Calculated properties

crystal	case	method	remark	distance from Al to its nearest bonded Cl neighbour [angstrom]	longest Al–Cl bond length [angstrom]	aluminum–nitrogen bond distance to the surface [angstrom]	height above the topmost non-hydrogen atom of the adsorbate-free surface [angstrom]
TiN(111), with a full layer of NH in the places of the next N	Al atom (bonded to 3 Cl, and to N of the surface) of intact adsorbed AlCl3, coverage 1.08 per nm²	r²SCAN+rVV10	an idealized termination; a bond of the surface opens	2.17	2.18	1.86	1.9